DFT results

Compound	Case	Functional	Remark	Initial-state chemical shift of the O 1s binding energy from its mean in the defect-free film [eV]	Initial-state O 1s core-level shift (CLS) from the same atom's binding energy in the pristine structure [eV]
amorphous In2O3	O atom (of a hydroxyl; neighbours In at 2.20 Å (which has 6 O), In at 2.26 Å (3 O), In at 2.44 Å (6 O); H at 0.973 Å; 0.97 Å from the defect) at interstitial H (charge -1; as a hydroxyl; nearest metals In at 2.6 Å, In at 2.7 Å, In at 2.8 Å, In at 3.5 Å and In at 3.6 Å)	r²SCAN	not checked against measurements; a learned potential made the glass; the structure isn't a minimum in HSE06; it may ionize in a larger cell; metals trap two of the electrons, and in HSE06 such forms are almost never as stable as charge +1; includes a lasting rearrangement of the glass; without the cell's charged background, about 0.2 eV higher per unit of positive charge; with the core hole its sign may differ	1.30	2.00